{"formula": "LiAlF4 (lithium tetrafluoroaluminate)", "sg": "P-43m", "xc": "HSE06@PBE", "calculated bandgap [eV]": 9.41}